DFT-LDA run on Ti₂TaMoC₃ [P1] (remark: doubtful: it includes the strain energy of another functional's geometry) finished: energy relative to the P-1 order with 80% unlike pairs = -4.199 meV/atom